Simulation summary

Q: What does r2SCAN on HSE06 geometries give for C on B's site next to a vacancy of N in h-BN (P63/mmc) (at the measured lattice, charge -1, spin 1/2, about C1 symmetry, nucleus: N with 3 B at 1.44 to 1.47 Å, 2.83 Å from the atom with the most spin) (remark: this charge is never the stable one)?
A: The quadrupole coupling eQVzz/h of ¹⁴N is -0.73 MHz and the net spin on the atom (in its Voronoi cell) is 0.030 electrons.

Task: estimate the PBEsol on HSE06 geometries result for Re replacing Ga in GaN (gallium nitride) (charge +2, spin 1, about C3v symmetry, nucleus: N with 4 Ga at 1.93 to 1.96 Å, 3.77 Å from the atom with the most spin, mean of 6 alike) (remark: the sign means little, as η is near 1).
Answer: quadrupole coupling eQVzz/h of ¹⁴N -0.17 MHz

Task: estimate the r2SCAN on HSE06 geometries result for the H-Ge pair (Hᵢ–Ge_Al) in AlN (aluminum nitride) (charge -1, spin 1/2, about Cs symmetry, nucleus: N with 3 Al at 1.85 to 1.89 Å and 1 Ge at 2.01 Å, 2.01 Å from the atom with the most spin, mean of 2 alike) (remark: this charge is never the stable one).
Answer: quadrupole coupling eQVzz/h of ¹⁴N 1.38 MHz and net spin on the atom (in its Voronoi cell) 0.099 electrons

Task: estimate the DD-PBE0 on HSE06 geometries result for Mn replacing Si in sinoite (disilicon dinitride oxide) (charge +1, spin 1, about C1 symmetry, nucleus: N with 1 Mn at 1.76 Å and 2 Si at 1.76 Å, 1.76 Å from the atom with the most spin, the higher in isotropic coupling's size of 2 such) (remark: the sign means little, as η is near 1).
Answer: quadrupole coupling eQVzz/h of ¹⁴N 1.88 MHz